First-principles data

According to DFT-r2SCAN, the HgBeS₂(102) surface in I4̄2d, No. 122 (terminated by S over Hg₂Be₂S₂) has a surface energy of 0.41 J/m².

At the DFT-r2SCAN level, ruthenarsenite (RuAs) shows a volume of 15.2 Å³ per atom.

At the r2SCAN with HSE06 band edges level, a V_Cu center in La₃CuO₂S₃ in Pnma, No. 62 (in the growth that favours it most) (remark: further charges may be stable) shows a formation energy with Fermi level at valence band top (charge +1) of 1.41 eV, a formation energy with Fermi level at valence band top (charge 0) of 0.85 eV and a formation energy with Fermi level at valence band top (charge -1) of 0.97 eV.

According to DFT-r2SCAN, the (150) surface of Sr2Nb2O7 in Cmc21 (ending in SrO2 over Nb) has a surface energy of 1.20 J/m².

According to r2SCAN+rVV10 with HSE06 band edges, Ho on Cd's site in chalcopyrite CdSnAs2 in I-42d (in the growth that favours it most) has a formation energy with Fermi level at valence band top (charge +1) of 1.23 eV and a formation energy with Fermi level at valence band top (charge 0) of 1.50 eV.

At the DFT-HSE06 level, the (111) surface of K2HfF6 in Fm-3m (ending in KF3 over Hf, from the bulk band edges) shows an electron affinity of 0.62 eV.

According to DFT-r2SCAN, the (100) surface of BiMnSnO6 in P42nm (ending in O over 2 O, BiMnSn, 2 O, O, O and 2 O, from the bulk band edges) has an ionization potential of 6.35 eV.

At the DD-RSH-CAM level, a Hᵢ center in K₅AuP₂ in P6₃/mmc, No. 194 shows a transition level above valence band (+1/-1) of 1.19 eV and a transition level below conduction band (+1/-1) of 0.51 eV.

At the DFT-r2SCAN level, Na₄Pt₃TiO₈ in C2/m, No. 12 shows a calculated band gap with spin-orbit coupling of 1.02 eV.

At the DFT-r2SCAN level, the MnP-type RhSb(001) surface (terminated by Sb over Rh) shows an outer atoms move out from slab middle (Sb) of 0.07 Å.

At the DFT-r2SCAN level, the Ga_Sn-V_O associate in α-SnO in P4/nmm, No. 129 shows a binding energy (positive if they attract) (Ga_Sn(-1) + v_O(+2) → Ga_Sn–v_O(+1)) of 0.72 eV and a binding energy (positive if they attract) (Ga_Sn(-1) + v_O(0) → Ga_Sn–v_O(-1)) of 0.18 eV.

At the DFT-r2SCAN level, a neutral V_S center in AgPS₃ in C2/m, No. 12 (site 4i at 0.32 0 0.95, S-rich) shows a formation energy of 0.88 eV.

According to DFT-r2SCAN, the Ga_Si-V_Si associate in 4H-SiC (remark: Ga_Si–v_Si can rearrange into a lower defect; v_Si can rearrange into a lower defect) has a binding energy (positive if they attract) (Ga_Si(-1) + v_Si(-1) → Ga_Si–v_Si(-2)) of -0.56 eV and a binding energy (positive if they attract) (Ga_Si(-1) + v_Si(-2) → Ga_Si–v_Si(-3)) of -0.83 eV.

At the r2SCAN+rVV10 with HSE06 band edges level, a Hᵢ center in CuCdAlTe₃ in Cm, No. 8 (in the growth that favours it most) shows a formation energy with Fermi level at valence band top (charge +1) of 1.28 eV, a formation energy with Fermi level at valence band top (charge 0) of 1.98 eV and a formation energy with Fermi level at valence band top (charge -1) of 2.10 eV.

At the r2SCAN with HSE06 band edges level, a La_Ba center in Ba₂TmNbO₆ in Fm3̄m, No. 225 (remark: further charges may be stable) shows an emission width at 300 K (hole capture at charge 0) of 0.64 eV.

According to DFT-r2SCAN, V9S8 in P1 has an energy above hull of 137 meV/atom, a cohesive energy of 4.97 eV/atom and a density of 4.23 g/cm³.

At the DFT-HSE06 level, Re on W's site in 2H-WSe2 in P63/mmc (remark: the donor level of Re_W is probably too deep; shallow levels aren't counted) shows a highest stable charge of 1 e and a lowest stable charge of -1 e.

According to PBE0, the Si_Hf-Si_Hf associate in zircon-type HfSiO₄ (remark: Si_Hf–Si_Hf(+4) may not be converged) has a transition level above valence band (+4/+3) of 0.42 eV.

According to DFT-HSE06, the MgSnF₄(001) surface in P1̄, No. 2 (terminated by Sn over 2 F, from the bulk band edges) has an electron affinity of 1.77 eV.

At the DFT-HSE06 level, the V_O-Hᵢ associate in cubic Sc₂O₃ shows a metastable transition level above valence band (+3/+2) of 3.27 eV and a metastable transition level below conduction band (+3/+2) of 2.43 eV.

According to DFT-HSE06, ZrSnSe₂S₂ in Pmn2₁, No. 31 has a calculated layer band gap of 0.65 eV.

At the DFT-HSE06 level, the (11-1) surface of LuBiO3 in C2/c (ending in O over BiO, from the bulk band edges) shows an ionization potential of 7.61 eV.

According to DFT-r2SCAN, the (11-21) surface of MnNiAs in P-62m (ending in NiAs over Mn) has a work function of 4.49 eV.

According to DFT-r2SCAN, the KHTeOF₄(101̄) surface in P2₁, No. 4 (terminated by half a plane of F over half a plane of F and Te, from the bulk band edges) has an electron affinity of 1.96 eV.